First-principles data

H_i near the SiO₂/Si-strained Si₀.₇₅Ge₀.₂₅(110) interface (0.1 Å into the Si0.75Ge0.25 from interface 2, bonded to 1 O at charge +1, bonded to 1 Si at charge -1) was studied in HISS (remark: one site in one model; a metastable level in HSE06; the same calculation in HSE06 missed its lab check), where its transition level above valence band of Si0.75Ge0.25 (0/-1) equals 0.47 eV. H_i near the pseudomorphic Si₀.₇₅Ge₀.₂₅/Si(001) interface (4.1 Å into the Si from interface 1, bonded to 2 Si at charge +1, bonded to 1 Si at charge -1) was studied in HISS (remark: one site in one model; a metastable level in HSE06; its depth differs with its charge; the same calculation in HSE06 missed its lab check), where its transition level above valence band of Si0.75Ge0.25 (+1/0) equals 0.90 eV. a Si dangling bond (backed by two Si and one Ge) with N in place of the Si near the interface of HfO2/SiO2 on Si0.75Ge0.25(001) strained to Si (0.5 Å into the Si0.75Ge0.25 from interface 1, the upper (001) face of Si0.75Ge0.25 against SiO2) was studied in HSE06 (remark: one site in one model; one charge is only metastable; this method missed its lab check), where its transition level above valence band of Si0.75Ge0.25 (0/-1) equals 1.00 eV and its transition level above valence band of Si0.75Ge0.25 (-1/-2) equals 1.10 eV.